Calculated properties

LAK on r2SCAN geometries gives an O atom (neighbours Ga at 1.81 Å (which has 3 O), Zn at 1.89 Å (4 O), Zn at 1.97 Å (5 O); 2.59 Å from the defect) at an O vacancy (charge +1; the missing O was bonded to 1 In, 1 Ga and 1 Zn; nearest metals Ga at 1.9 Å, In at 2.1 Å, Zn at 2.7 Å, Zn at 2.8 Å and Zn at 3.4 Å) in InGaZnO4 (amorphous, low density, 5.53 g/cm³) (remark: a learned potential made the glass; it may ionize in a larger cell; this form is never the stable one in HSE06) a Ns↑ − Ns↓ in the atom's PAW sphere of 0.007 electrons and a p-orbital spin population in the atom's PAW sphere of 0.056 electrons.